First-principles data

crystal, symmetry, system, functional, remark, result
calcium zirconium sulfide (Ca6ZrS8), Fm-3m, -, MVS, -, reciprocal of the direction-averaged inverse hole effective mass 0.706 m0
HfTiRuPtSb2, Cc, "ε_[010] = +1.6%, uniaxial", DFT-PBEsol, doubtful, static dielectric constant 26.8
V2Sn, I4/mmm, -, DFT-PBEsol, -, density of states N(E) averaged over approximately E_F ± 0.2 eV 0.674 states/eV per atom; ⟨v_F⟩ 3.270 10⁵ m/s; Voigt–Reuss–Hill shear modulus 81.61 GPa; polycrystalline Young's modulus (Hill) 209.6 GPa; C11 246.7 GPa; C12 134.3 GPa
Ti-Ta-W compound TiTaW4, Cmmm, -, WC, -, density of states N(E) averaged over approximately E_F ± 0.2 eV 0.674 states/eV per atom
Na2HgBr3Cl, Amm2, -, DFT (r2SCAN), -, electron effective mass m* 0.47 m0
Mg2Pb4TeSSe4, C2/m, -, hybrid DFT (HSE06), -, V/N 26.9 Å3/atom
EuLaZn3In, P3m1, -, MACE-MPA-0 (machine-learned potential), -, compression modulus 40 GPa
Lu2In2Se5S, Cm, -, r²SCAN+D3(BJ), -, electron effective mass m* 0.18 m0
rubidium cadmium chloride (RbCdCl3), P6_3/mmc, (10-10)-plane biaxial strain: -0.75%, ωB97X, -, calculated bandgap 9.70 eV
BeZn2SeTe2, P6_3mc, lattice fixed to that of BeZn2STe2, PBE0, -, calculated bandgap 2.56 eV
BaSrZn2SiGa, P3m1, -, PET-MAD-S 1.6 (machine-learned potential), -, compression modulus 46 GPa
SnHf2SiO8, Immm, -, DSH, -, calculated bandgap 5.04 eV
rhodium gallium germanide (Rh2Ga2Ge), P-3m1, -, DFT-PBEsol, -, E_form -0.51 eV per atom
antifluorite Rh2As, -, -, MACE-MPA-0 (machine-learned potential), -, E_form -0.48 eV per atom
cesium gold bromide (Cs3Au2Br), Immm, at 2 gigapascals, DFT (r2SCAN), -, V/N 42.3 Å3/atom
MoN2F4, P-1, at 4 gigapascals, hybrid DFT (HSE06), -, total magnetic moment per atom 0.29 μB per atom